First-principles data

LAK on r²SCAN geometries gives an O atom (bonded to 2 In and 2 Zn; 3.11 Å from the defect) at an O vacancy holding one H (charge -1; as H on metal; the missing O was bonded to 1 In and 2 Zn; nearest metals Zn at 1.9 Å, In at 2.2 Å, Zn at 2.4 Å, Ga at 3.0 Å and Zn at 3.5 Å) in InGaZnO4 in the amorphous phase (remark: such values missed their lab check; a learned potential made the glass; metals trap two of the electrons, and in HSE06 such forms are almost never as stable as charge +1) an oxygen-17 quadrupolar coupling C_Q of 3.20 MHz.